First-principles data

| Compound | Space group | Case | Functional | Remark | Result |
|---|---|---|---|---|---|
| ZrBr3 | P63/mcm | (10-10) surface | r2SCAN | on (10−10), nearest to Br and Zr | barrier to splitting adsorbed H2O in r2SCAN 0.86 eV; barrier to splitting gaseous H2O in r2SCAN 0.74 eV; energy of H2O's fragments side by side in r2SCAN -0.06 eV; transition-state energy for splitting H2O in r2SCAN 0.74 eV |
| Mn<sub>3</sub>FeRh<sub>4</sub>PdHg<sub>3</sub> | Pmm2, No. 25 | - | r2SCAN | - | volume 16.3 Å³ per atom |
| KNa<sub>5</sub>Ba<sub>3</sub>O<sub>6</sub> | P2<sub>1</sub>/m, No. 11 | - | HSE06 | - | calculated band gap 4.09 eV |
| HgZnTe<sub>2</sub>(110) surface | I-42d, No. 122 | - | r2SCAN | - | surface energy 0.22 J/m² |